Within r2SCAN+rVV10, the reaction O-H* + acetone → O-(acetone·H)* on amorphous HfO2 with 6.7 OH per nm² (1.19 nm² cell) (remark: not checked against measurements; includes a surface proton's move; one patch of a glass that a learned potential made) is found to have a ΔE_rxn (separated reactants → adsorbed products) of -0.60 eV.

Within transition-state theory on optB88-vdW//r2SCAN+rVV10, the reaction O-[C3H9Si]* + Ru(acac)3 → O-Ru(acac)2* + [C3H9Si]acac (Ru(acac)3 = tris(acetylacetonato)ruthenium) at a full inhibitor layer of (dimethylamino)trimethylsilane (bound by SiMe3(NMe2) + H* → SiC3H9* + C2H7N; 2.8 per nm²), less one molecule per cell, on amorphous SiO2 with 4.1 OH per nm² (1.45 nm² cell, gas at 10 Pa) (remark: not checked against measurements; a higher saddle may lie on the way; crowded by its periodic images; one patch of a glass that a learned potential made; the slab has a lower form; with estimated vibrations) is found to have a lg(r_net / s⁻¹) per site, competing pathways excluded, T = 150 °C of -30.4, a lg(r_net / s⁻¹) per site, competing pathways excluded, T = 250 °C of -25.5 and a lg(r_net / s⁻¹) per site, competing pathways excluded, T = 350 °C of -22.1.

The reaction C4H3S* + H2 → thiophene + H* at a full inhibitor layer of thiophene (bound by thiophene → C4H3S* + ½ H2; 3.9 per nm²) on clean (100) surface of TiN (1.78 nm² cell) was studied in r2SCAN+rVV10, where its d_TS(H–C) of the bond formed in the reaction equals 1.41 Å, its H-H distance at the transition state, for a bond that the reaction breaks equals 1.00 Å, its S–Ti separation at the saddle point for the bond that breaks equals 2.73 Å, its C–Ti separation at the saddle point for the bond that breaks equals 2.35 Å, its TS imaginary frequency (lower bound) equals 897 1/cm and its ZPE contribution to the energy of the transition state measured from the separated reactants equals 0.08 eV.